r2SCAN+SOC run on BaBiN3 (Pm-3m) finished: heat of formation = 0.90 eV/atom
HSE run on Co₈N (Fm-3m) (remark: doubtful: it includes the strain energy of another functional's geometry) finished: heat of formation = 0.05 eV/atom
GGA-PBEsol run on GePtSn₂Sr (I4mm) finished: heat of formation = -0.66 eV/atom
DFT-LDA run on Hf₂S₂Se₅Sn₂Te (P3m1), 4:4 superlattice (remark: doubtful: it includes the strain energy of another functional's geometry) finished: heat of formation = -0.87 eV/atom
r2SCAN+rVV10 run on C₂Cr₂MoTa (Pm) finished: heat of formation = -0.15 eV/atom
LAK run on GaHgInS₄ (P2), 2:2 superlattice (remark: doubtful: it includes the strain energy of another functional's geometry) finished: heat of formation = -0.66 eV/atom
BEEF-vdW run on D019 SnTi₃ (P6₃/mmc) finished: heat of formation = -0.28 eV/atom
DFT-LDA run on Mn₃RhZr₄ (P4/mmm) (remark: doubtful: it includes the strain energy of another functional's geometry) finished: heat of formation = -0.03 eV/atom
r²SCAN run on AgPdRhZr (Pmmm) finished: heat of formation = -0.59 eV/atom
AM05 run on Pt₃Ta₂Zn₃ (Pmm2), 1:1 superlattice (remark: doubtful: it includes the strain energy of another functional's geometry) finished: heat of formation = -0.37 eV/atom
optB86b-vdW run on Ca6Sn2O (P-3m1) (remark: doubtful: it includes the strain energy of another functional's geometry) finished: heat of formation = -1.19 eV/atom
MACE-MPA-0 (machine-learned potential) run on Co₃NiSr₄ (Pmm2) finished: heat of formation = 0.20 eV/atom